First-principles data

With LAK ΔSCF on r2SCAN geometries, we obtain for an O atom (of a hydroxyl; neighbours In at 2.11 Å (which has 6 O), In at 2.13 Å (6 O); H at 0.973 Å; 0.97 Å from the defect) at interstitial H (charge +1; as a hydroxyl; nearest metals In at 2.6 Å, In at 2.6 Å, Ga at 2.7 Å, In at 3.1 Å and Zn at 3.2 Å) in a-InGaZnO (In:Ga:Zn = 10:1:1) (remark: a learned potential made the glass; without the cell's charged background, about 0.2 eV higher per unit of positive charge) a core-electron binding energy shift ΔCEBE of O 1s from the O mean in the defect-free film of 2.31 eV.

Calculations on a single gas-phase pair of neutral S and Sc atoms (lowest-lying state found, rV(r)/(Z_1Z_2) in atomic units) with scalar-relativistic r2SCAN (remark: not checked against measurements) yield a ratio of the interatomic potential to the unscreened nuclear Coulomb repulsion at 1.6 Å of 0.000411, a ratio of the interatomic potential to the unscreened nuclear Coulomb repulsion at 1.8 Å of -0.00127 and a ratio of the interatomic potential to the unscreened nuclear Coulomb repulsion at 2 Å of -0.00212.

With HISS + transition-state theory with a kT/h prefactor, we obtain for a Si dangling bond (backed by two Si and one O) near the interface of HfO2/SiO2 on Si(001) (0.6 Å into the Si from interface 1, the upper (001) face of Si against SiO2, total charge 0, reaction: Si-H + H′2 → Si-H′ + HH′) (remark: one path at one site in one model; more than one step, with one saddle converged; the same calculation in HSE06 missed its lab check) a base-10 logarithm of the zero-point-corrected forward rate in s⁻¹ at 125 °C of -11.5, a base-10 logarithm of the zero-point-corrected forward rate in s⁻¹ at 400 °C of -1.3, a log10 of the ZPE-corrected reverse rate constant in s⁻¹ at 125 °C of -17.6 and a log10 of the ZPE-corrected reverse rate constant in s⁻¹ at 400 °C of -4.9.

Calculations on the reaction Ru(EtCp)2 → C14H17Ru* + H* (by C-H scission; Ru(EtCp)2 = bis(ethylcyclopentadienyl)ruthenium) at a full inhibitor layer of trimethylamine (bound by NMe3 → C3H8N* + ½ H2; 3.2 per nm²), less one molecule per cell, on pristine Ru(0001) (simulation cell cross-section 1.57 nm²) with optB88-vdW//r2SCAN+rVV10 (remark: not checked against measurements) yield a TS energy relative to separated reactants of -0.43 eV, an activation barrier from the adsorbed state of 0.66 eV, a change in transition-state energy on inhibition, inhibited minus uninhibited, most favourable site on each surface of 1.24 eV and an E(adsorbed products) − E(separated reactants) of -1.02 eV.

With LAK on r2SCAN geometries, we obtain for an In atom (neighbours O at 2.08, 2.13, 2.18, 2.28, 2.29 and 2.30 Å; nearest metal In at 3.26 Å; 4.43 Å from the defect) at an O vacancy (charge +1; the missing O was bonded to 2 In and 2 Ga; nearest metals Ga at 1.8 Å, Ga at 2.2 Å, In at 2.5 Å, In at 2.6 Å and In at 3.6 Å) in a-InGaO (In:Ga = 3:1) (remark: a learned potential made the glass; it may ionize in a larger cell; this form is never the stable one in HSE06) a s-projected atomic spin population (PAW sphere) of 0.003 electrons, a p-projected spin density integrated over the atomic PAW sphere of 0.001 electrons and a local d spin magnetization in the PAW sphere of 0.000 electrons.

With ωB97M-V/SMD//B3LYP-D4, we obtain for the cleavage of the Si–H bond in the silicon cluster model Si(SiH3)3–H by NH3 in aqueous solution (adduct-free direct pathway, 1 M etchant, 3 added explicit waters) (remark: this method missed its lab check) a gas-phase electronic energy term in the Gibbs free energy barrier ΔG‡ at 25 °C of 146.2 kJ mol⁻¹, a solvation contribution to the Gibbs free energy of activation (implicit solvent, 25 °C) of -36.8 kJ mol⁻¹, a ΔZPVE term in ΔG‡ (25 °C) of -0.8 kJ mol⁻¹, a thermal contribution to the activation enthalpy (excluding zero-point energy) at 25 °C of -1.8 kJ mol⁻¹ and an entropic contribution (−TΔS‡) to the Gibbs free energy of activation at 25 °C of 54.7 kJ mol⁻¹.

With RPBE//rev-vdW-DF2, we obtain for AlH3 on the mixed aluminum/cobalt-terminated CoAl (110) surface (remark: the same calculation in rev-vdW-DF2 missed its lab check on binding energies) a ΔG of adsorption at 200 °C and a pressure of 10 Pa, harmonic adsorbate model of -1.95 eV, a ΔG of adsorption at 300 °C and a pressure of 10 Pa, harmonic adsorbate model of -1.72 eV and a ΔG of adsorption at 400 °C and a pressure of 10 Pa, harmonic adsorbate model of -1.50 eV.

Calculations on gaseous AlCl(OSiH3) (name: chloro(siloxo)aluminium) with ωB97M-V//ωB97X-D3(BJ) yield an energy of the optimised cation relative to the vertically ionised molecule of -1.15 eV and an anion relaxation energy (E_relaxed − E_neutral geometry) of -0.56 eV.

With rev-vdW-DF2//r2SCAN+rVV10, we obtain for the reaction Ti(CH3)2* + 2 F* → Ti vacancy + TiF2(CH3)2(g) at a top Ti atom (originally bonded to 4 O and 2 F) on fluorinated anatase TiO2(101) with an F coverage of 10.3 nm⁻² (1.16 nm^2 surface supercell) (remark: not checked against measurements; a state may be metastable) a desorption energy of the volatile etch product of 2.72 eV.

With B2GP-PLYP-D3(BJ)//ωB97X-D3(BJ), we obtain for the gas-phase dissociative electron attachment e⁻ + SnMeCl3 → SnCl3⁻ + CH3 (remark: not checked against measurements) a thermodynamic threshold (T = 0 K) of -1.28 eV.

With r2SCAN+rVV10//rev-vdW-DF2, we obtain for the ALD surface step Rh(CH3NC(CH3)NCH2)* → Rh* + CH3NC(CH3)NCH2* on the Al/Rh-terminated RhAl(110) slab (remark: this method puts whole depositions too far uphill) a reaction energy with each species adsorbed separately of 0.04 eV.

With B2GP-PLYP-D3(BJ)//ωB97X-D3(BJ), we obtain for electron-impact ion-pair formation from gas-phase H2NCH2CH2NH2 giving rearranged NH2CH2CH2NH⁺ and H⁻ (parent molecule: ethylenediamine) (remark: not checked against measurements) a thermodynamic threshold (T = 0 K) of 8.63 eV.

With ωB97M-V//ωB97X-D3(BJ), we obtain for the gas-phase dissociation SnEtCl⁺ → SnCl⁺ + C2H5 (remark: not checked against measurements) a dissociation energy at 0 K of 1.19 eV.

Calculations on the reaction C=C + H2O → C(OH)-CH of one molecule with one C=C bond in a-C:H with a hydrogen content of 36 at.% (simulation cell C96H54) (at one 1.35 Å bond picked for a low transition state, with the attacked C bonded to 3 C, and the double bond's other C to 3 C at angles of 109° and 115° to the bond, with the molecule beside it, before it reacts) with r2SCAN+rVV10 (remark: the glass is a bond-switching model) yield a q_Bader(attacked C) of -0.17 e, a Bader charge of the double bond's other C of 0.01 e, a Bader charge q of the O from the incoming molecule of -1.24 e and a q_Bader(transferred H) of 0.61 e.

With transition-state theory on optB88-vdW//r2SCAN+rVV10, we obtain for tetrakis(dimethylamido)hafnium adsorbed on a full inhibitor layer of acetic acid (bound by AcOH → C2H3O2* + ½ H2; 6.8 per nm²) on pristine Co(0001) (simulation cell cross-section 1.47 nm²) (remark: not checked against measurements; with estimated vibrations) a log10(k_des/s⁻¹) for molecular desorption at 150 °C of 10.7 and a log10(k_des/s⁻¹) for molecular desorption at 250 °C of 12.3.

With HSE06 on r2SCAN geometries, we obtain for an In atom (bonded to 5 O; to 6 O without the defect; 2.55 Å from the defect) at interstitial H (charge -1; as a hydroxyl; nearest metals In at 2.5 Å, Zn at 2.6 Å, In at 2.8 Å, Zn at 2.8 Å and Zn at 2.8 Å) in low-density a-InGaZnO4 model with ρ = 4.75 g·cm⁻³ (remark: such values missed their lab check, which had only other elements; a learned potential made the glass; metals trap two of the electrons, and in HSE06 such forms are almost never as stable as charge +1; includes a lasting rearrangement of the glass) a C_Q(¹¹⁵In) of -298 MHz.

Calculations on 4H-SiC (P63mc) with P on 0.781% of the C sites (3.8×10²⁰ cm⁻³) (periodic array of neutral dopants, site beside 4 Si (quasi-cubic), at the undoped r2SCAN lattice, site symmetry 3m, no spin-orbit coupling) with TASK on r2SCAN geometries (remark: not checked against measurements; another form is close in energy, and other methods may prefer it) yield an impurity scattering potential for electrons (rms matrix element times cell volume) at q = 1.18 Å⁻¹ and 0.00 eV from the conduction band edge of 67 eV Å³.

Calculations on the Si–O bond-breaking reaction of the SiO2 model cluster Si(OSiH3)(OH)2-OSiH3 with HF and HCl in water (3 additional explicit water molecules, 1 M preassociated etchant, associative pathway) with ωB97M-V/C-PCM//B3LYP-D4 (remark: this method missed its lab check) yield a G_rel of the product complex (25 °C, reference: infinitely separated reactants) of 11.5 kJ mol⁻¹.

With r²SCAN, we obtain for ZB Ga0.75Sc0.25N containing 8.33% indium (cation basis) (fully relaxed, single Ga32Sc12In4N48 SQS) (remark: not checked against measurements) a unit-cell edge length a of 4.633 Å.

With r2SCAN+rVV10 with HSE06 band edges, we obtain for Br on N's site in h-BN (space group P63/mmc) a most positive stable charge state of 2 e and a lowest stable net charge of -2 e.

With ωB97M-V//r2SCAN+rVV10, we obtain for the reaction Si-H* + SiMe3(NMe2) → Si-NMe2* + SiHMe3 (SiMe3(NMe2) = (dimethylamino)trimethylsilane) on α-cristobalite SiO2(101) with 4.9 Si-H per nm² (1.63 nm² cell) (remark: r2SCAN+rVV10 missed its lab check on barriers) an activation barrier from the adsorbed state of 1.49 eV and a TS energy relative to separated reactants of 1.00 eV.

With r²SCAN, we obtain for Co at the coincidence-site interface joining Mo(001) to TiN(001) (one solute atom per 0.79 nm², with TiN strained -0.7% and -0.7% to fit a 8:9 surface-cell match at 45° rotation) (remark: not checked against measurements; an idealized interface, with no sites tried inside the TiN) a solute binding energy at the most stable site relative to a substitutional site in bulk Mo, negative if bound of -2.14 eV.

With r2SCAN+rVV10, we obtain for a T-phase (P42/nmc) Hf0.5Zr0.5O2 (101) film with 5 layers of metal ions and vacuum on both sides (indices defined for lattice constants 3.6, 3.6, 5.2 Å, hafnium and zirconium occupying alternate planes, double-sided adsorption with 1 HF per side in a 45 Å² cell) (remark: not checked against measurements; sensitive to the arrangement of H) a mean bond length of F bound to 1 cation (at the face with the lower vacuum level) of 1.95 Å, a mean Bader charge of F bound to 1 cation (at the face with the lower vacuum level) of -0.72 e, a mean bond length of oxygen with 3 cation neighbours on the face of lower vacuum level E_vac of 2.15 Å, an average Bader charge QB of oxygen with 3 neighbouring cations at the face where the vacuum level is lower of -1.33 e, a mean bond length of oxygen with 4 cation neighbours on the face of lower vacuum level E_vac of 2.18 Å and an average Bader charge QB of oxygen with 4 neighbouring cations at the face where the vacuum level is lower of -1.33 e.

With LDA, we obtain for polar orthorhombic (Pca21) HfO2 with Al on 6.25% of the cation sites and compensating vacancies on 1.56% of the O sites ((111) film with εxx = εyy = -1% in the film plane, one quasirandom Hf30Al2O63 supercell, monodomain, index 1 for the long axis, index 3 for the polarization direction relative to fluorite) (remark: not checked against measurements) an e33 piezoelectric coefficient of -1.52 C m⁻², an e31 piezoelectric coefficient of -0.95 C m⁻², an e32 piezoelectric coefficient of -1.57 C m⁻², an e15 piezoelectric coefficient of -0.12 C m⁻² and an e24 piezoelectric coefficient of 0.88 C m⁻².